When ScGe$_{2}$ (Cmcm, #63) (face: (0 1 0)) is calculated with r2SCAN (remark: with most of the surface rearranged), the area-weighted mean surface energy from the Wulff construction is 1.04 J/m^2, the dominant facet family's share of the equilibrium crystal shape (ECS) area is 47 %, the flatness of the equilibrium crystal habit is 1.02, the elongation of the equilibrium crystal habit is 1.13, the sphericity Ψ of the equilibrium particle shape is 0.94 and the energy of formation of a 5 nm nanocrystal is -0.423 eV/atom.
We ran r2SCAN on YMnFeO$_{4}$ (P2$_{1}$/c, #14) and found that its area-weighted mean surface energy from the Wulff construction is 0.79 J/m^2, its dominant facet family's share of the equilibrium crystal shape (ECS) area is 40 %, its flatness of the equilibrium crystal habit is 1.22, its elongation of the equilibrium crystal habit is 1, its sphericity Ψ of the equilibrium particle shape is 0.84 and its energy of formation of a 5 nm nanocrystal is -2.466 eV/atom.
When Zr$_{3}$TaN$_{4}$ (Pm$\bar{3}$m, #221) is calculated with r²SCAN+rVV10, the area-weighted mean surface energy from the Wulff construction is 2.02 J/m^2, the dominant facet family's share of the equilibrium crystal shape (ECS) area is 70 %, the flatness of the equilibrium crystal habit is 1, the elongation of the equilibrium crystal habit is 1, the sphericity Ψ of the equilibrium particle shape is 0.89 and the energy of formation of a 5 nm nanocrystal is -1.570 eV/atom.
We ran r²SCAN+U on Zn$_{4}$FeAlO$_{7}$ (P2/m, #10) and found that its area-weighted mean surface energy from the Wulff construction is 0.46 J/m^2, its dominant facet family's share of the equilibrium crystal shape (ECS) area is 39 %, its flatness of the equilibrium crystal habit is 1.49, its elongation of the equilibrium crystal habit is 1.91, its sphericity Ψ of the equilibrium particle shape is 0.80 and its energy of formation of a 5 nm nanocrystal is -1.810 eV/atom.
We ran r2SCAN on YPd$_{5}$Al$_{2}$ (I4/mmm, #139) (face: (0 0 1)) and found that its area-weighted mean surface energy from the Wulff construction is 1.63 J/m^2, its dominant facet family's share of the equilibrium crystal shape (ECS) area is 41 %, its flatness of the equilibrium crystal habit is 1.04, its elongation of the equilibrium crystal habit is 1, its sphericity Ψ of the equilibrium particle shape is 0.95 and its energy of formation of a 5 nm nanocrystal is -0.755 eV/atom.
We ran r²SCAN+rVV10 on CsHf2Ti4GaSi9Te2 (P-4m2) and found that its area-weighted mean surface energy from the Wulff construction is 0.58 J/m^2, its dominant facet family's share of the equilibrium crystal shape (ECS) area is 74 %, its flatness of the equilibrium crystal habit is 5.47, its elongation of the equilibrium crystal habit is 1, its sphericity Ψ of the equilibrium particle shape is 0.58 and its energy of formation of a 5 nm nanocrystal is -0.540 eV/atom.
When NaMg6Hf11Cd3ZnB30 (P31m, trigonal) is calculated with r2SCAN, the area-weighted mean surface energy from the Wulff construction is 0.73 J/m^2, the dominant facet family's share of the equilibrium crystal shape (ECS) area is 78 %, the flatness of the equilibrium crystal habit is 6.94, the elongation of the equilibrium crystal habit is 1, the sphericity Ψ of the equilibrium particle shape is 0.54 and the energy of formation of a 5 nm nanocrystal is -0.547 eV/atom.
When Ni$_{8}$O$_{7}$(O$_{2}$) (R$\bar{3}$m, #166) (face: (0 0 1)) is calculated with r²SCAN+U+rVV10, the area-weighted mean surface energy from the Wulff construction is 1.37 J/m^2, the flatness of the equilibrium crystal habit is 1.05, the elongation of the equilibrium crystal habit is 1, the sphericity Ψ of the equilibrium particle shape is 0.83, the energy of formation of a 5 nm nanocrystal is -1.021 eV/atom and the {001} Wulff area fraction is 6 %.
We ran r2SCAN on NaCa3Dy2Ru6Si6 (P4mm) and found that its area-weighted mean surface energy from the Wulff construction is 0.68 J/m^2, its dominant facet family's share of the equilibrium crystal shape (ECS) area is 72 %, its flatness of the equilibrium crystal habit is 4.85, its elongation of the equilibrium crystal habit is 1, its sphericity Ψ of the equilibrium particle shape is 0.62 and its energy of formation of a 5 nm nanocrystal is -0.596 eV/atom.
When SrScRh$_{3}$Sn$_{2}$ (P4/nmm, #129) is calculated with r²SCAN+rVV10, the area-weighted mean surface energy from the Wulff construction is 0.85 J/m^2, the dominant facet family's share of the equilibrium crystal shape (ECS) area is 57 %, the flatness of the equilibrium crystal habit is 2.78, the elongation of the equilibrium crystal habit is 1, the sphericity Ψ of the equilibrium particle shape is 0.76 and the energy of formation of a 5 nm nanocrystal is -0.691 eV/atom.
When GdRhO3 (Pnma) is calculated with r2SCAN, the area-weighted mean surface energy from the Wulff construction is 1.76 J/m^2, the flatness of the equilibrium crystal habit is 1, the elongation of the equilibrium crystal habit is 1.08 and the energy of formation of a 5 nm nanocrystal is -2.220 eV/atom.
We ran r²SCAN+rVV10 on TlSe-type TlInTe$_{2}$ and found that its area-weighted mean surface energy from the Wulff construction is 0.37 J/m^2, its dominant facet family's share of the equilibrium crystal shape (ECS) area is 38 %, its flatness of the equilibrium crystal habit is 1, its elongation of the equilibrium crystal habit is 1.86, its sphericity Ψ of the equilibrium particle shape is 0.92 and its energy of formation of a 5 nm nanocrystal is -0.376 eV/atom.